crystal	space group	case	method	remark	result
CaNdNiTaO6	P-1	-	HSE06, on the structure from r2SCAN+U	-	high-frequency relative permittivity 4.28
Ru3Nb5O16	Cmm2	-	r²SCAN	the magnetic order is undecided	total magnetic moment per atom 0.0 μB/atom
Mg8Ni7RuRh8In8	I-4m2	(100) slab	RPBE	-	E_ads(O) from RPBE -0.39 eV; E_ads(N) from RPBE -0.85 eV; RPBE adsorption energy difference E_ads(N) − E_ads(O) -0.46 eV
Ga2AlRhO6	P21/m	carriers: electrons	HSE06 with spin-orbit coupling where it matters, at 300 K	-	HSE06 electron DOS mass 2.82 m_e